DFT results

A Ga atom (bonded to 4 O; 2.77 Å from the defect) at an O vacancy holding two H (charge +2; as one H on metal and a hydroxyl; the missing O was bonded to 1 In, 1 Ga and 1 Zn; nearest metals Ga at 2.1 Å, Zn at 2.2 Å, In at 2.7 Å, Ga at 2.8 Å and Zn at 3.1 Å) in amorphous phase of In-Ga-Zn-O with 1:4:1 cation stoichiometry was studied in r²SCAN (remark: not checked against measurements; a learned potential made the glass; without the cell's charged background, about 0.2 eV higher per unit of positive charge; with the core hole its sign may differ), where its initial-state ΔBE(Ga 1s) vs. the Ga mean in the defect-free film equals 0.25 eV and its initial-state contribution to the Ga 1s binding energy shift, referenced to the same atom with no defect present equals 0.35 eV. A Ga atom (bonded to 4 O; 3.54 Å from the defect) at an O vacancy (charge +2; the missing O was bonded to 1 In, 1 Ga and 2 Zn; nearest metals Ga at 2.0 Å, Zn at 2.1 Å, Zn at 2.5 Å, In at 2.7 Å and Ga at 3.5 Å) in amorphous phase of In-Ga-Zn-O with 1:3:2 cation stoichiometry was studied in r²SCAN (remark: not checked against measurements; a learned potential made the glass; includes a lasting rearrangement of the glass; without the cell's charged background, about 0.2 eV higher per unit of positive charge; with the core hole its sign may differ), where its initial-state ΔBE(Ga 1s) vs. the Ga mean in the defect-free film equals 0.11 eV and its initial-state contribution to the Ga 1s binding energy shift, referenced to the same atom with no defect present equals 0.01 eV. Within r²SCAN, a Ga atom (bonded to 4 O; 3.98 Å from the defect) at an O vacancy holding two H (charge +2; as one H on metal and a hydroxyl; the missing O was bonded to 1 In, 1 Ga and 1 Zn; nearest metals Zn at 1.9 Å, Ga at 2.1 Å, In at 2.9 Å, Ga at 3.3 Å and Ga at 3.3 Å) in amorphous phase of In-Ga-Zn-O with 1:2:1 cation stoichiometry (remark: not checked against measurements; a learned potential made the glass; without the cell's charged background, about 0.2 eV higher per unit of positive charge; with the core hole its sign may differ) is found to have an initial-state ΔBE(Ga 1s) vs. the Ga mean in the defect-free film of 0.47 eV and an initial-state contribution to the Ga 1s binding energy shift, referenced to the same atom with no defect present of 0.11 eV. A Ga atom (bonded to 4 O; 3.12 Å from the defect) at interstitial H (charge -1; as a hydroxyl; nearest metals Ga at 2.4 Å, Ga at 2.6 Å, Ga at 2.9 Å, Zn at 3.0 Å and Ga at 3.1 Å) in non-crystalline Ga-Zn oxide of metal composition Ga:Zn = 2:1 was studied in r²SCAN (remark: not checked against measurements; a learned potential made the glass; metals trap two of the electrons; without the cell's charged background, about 0.2 eV higher per unit of positive charge; with the core hole its sign may differ), where its initial-state ΔBE(Ga 1s) vs. the Ga mean in the defect-free film equals -0.20 eV and its initial-state contribution to the Ga 1s binding energy shift, referenced to the same atom with no defect present equals -0.52 eV. A Ga atom (neighbours O at 1.85, 1.87, 1.91, 1.97 and 2.09 Å; nearest metal Ga at 2.87 Å) in non-crystalline In-Ga oxide of metal composition In:Ga = 1:5 (pristine structure from quench run 3) was studied in r²SCAN (remark: not checked against measurements; a learned potential made the glass), where its initial-state ΔBE(Ga 1s) vs. the Ga mean in the defect-free film equals -0.10 eV. A Ga atom (with a share of the trapped electrons; neighbours O at 1.94, 1.94, 1.96 and 2.10 Å; nearest metal Ga at 2.40 Å; 1.88 Å from the defect) at an O vacancy holding one H (charge -1; as H on metal; the missing O was bonded to 3 Ga; nearest metals Ga at 1.6 Å, Ga at 1.9 Å, Ga at 2.1 Å, Ga at 3.2 Å and Ga at 3.4 Å) in non-crystalline Ga2O3 was studied in r²SCAN (remark: not checked against measurements; a learned potential made the glass; metals trap two of the electrons; without the cell's charged background, about 0.2 eV higher per unit of positive charge; with the core hole its sign may differ), where its initial-state ΔBE(Ga 1s) vs. the Ga mean in the defect-free film equals 0.21 eV and its initial-state contribution to the Ga 1s binding energy shift, referenced to the same atom with no defect present equals 0.00 eV. A Ga atom (bonded to 4 O; 3.41 Å from the defect) at an O vacancy with one H 2.7 Å away (charge -1; as H on metal; the missing O was bonded to 1 In, 1 Ga and 1 Zn; the metals nearest to the vacant site are In at 1.3 Å, Ga at 1.6 Å, Zn at 2.7 Å, In at 3.1 Å and Ga at 3.4 Å) in amorphous InGaZnO4 (cooled at 270 K/ps) was studied in r²SCAN (remark: not checked against measurements; a learned potential made the glass; metals trap two of the electrons, and in HSE06 such forms are almost never as stable as charge +1; without the cell's charged background, about 0.2 eV higher per unit of positive charge; with the core hole its sign may differ), where its initial-state ΔBE(Ga 1s) vs. the Ga mean in the defect-free film equals -0.08 eV and its initial-state contribution to the Ga 1s binding energy shift, referenced to the same atom with no defect present equals 0.05 eV. A Ga atom (neighbours O at 1.84, 1.86, 1.88 and 1.91 Å; nearest metal In at 2.94 Å; 2.38 Å from the defect) at interstitial H (charge +1; as a hydroxyl; nearest metals Ga at 2.4 Å, Ga at 2.5 Å, In at 2.5 Å, Ga at 2.6 Å and In at 2.8 Å) in non-crystalline In-Ga oxide of metal composition In:Ga = 1:2 was studied in r²SCAN (remark: not checked against measurements; a learned potential made the glass; without the cell's charged background, about 0.2 eV higher per unit of positive charge; with the core hole its sign may differ), where its initial-state ΔBE(Ga 1s) vs. the Ga mean in the defect-free film equals 0.56 eV and its initial-state contribution to the Ga 1s binding energy shift, referenced to the same atom with no defect present equals 0.65 eV. A Ga atom (bonded to 4 O; 2.69 Å from the defect) at interstitial H (charge +1; as a hydroxyl; nearest metals In at 2.6 Å, Zn at 2.7 Å, In at 2.7 Å, Ga at 2.7 Å and In at 3.0 Å) in amorphous phase of In-Ga-Zn-O with 2:1:2 cation stoichiometry was studied in r²SCAN (remark: not checked against measurements; a learned potential made the glass; without the cell's charged background, about 0.2 eV higher per unit of positive charge; with the core hole its sign may differ), where its initial-state ΔBE(Ga 1s) vs. the Ga mean in the defect-free film equals 0.12 eV and its initial-state contribution to the Ga 1s binding energy shift, referenced to the same atom with no defect present equals 0.02 eV. A Ga atom (bonded to 4 O; 3.74 Å from the defect) at an O vacancy holding one H (charge +1; as H on metal; the missing O was bonded to 3 In and 1 Ga; nearest metals In at 2.1 Å, In at 2.1 Å, Ga at 2.4 Å, In at 2.6 Å and In at 3.6 Å) in non-crystalline In-Ga oxide of metal composition In:Ga = 3:1 was studied in r²SCAN (remark: not checked against measurements; a learned potential made the glass; without the cell's charged background, about 0.2 eV higher per unit of positive charge; with the core hole its sign may differ), where its initial-state ΔBE(Ga 1s) vs. the Ga mean in the defect-free film equals 0.20 eV and its initial-state contribution to the Ga 1s binding energy shift, referenced to the same atom with no defect present equals 0.01 eV. Within r²SCAN, a Ga atom (neighbours O at 1.81, 1.84, 1.87 and 1.88 Å; nearest metal Zn at 2.68 Å) in non-crystalline Ga-Zn oxide of metal composition Ga:Zn = 1:2 (pristine structure from quench run 6) (remark: not checked against measurements; a learned potential made the glass) is found to have an initial-state ΔBE(Ga 1s) vs. the Ga mean in the defect-free film of 0.14 eV.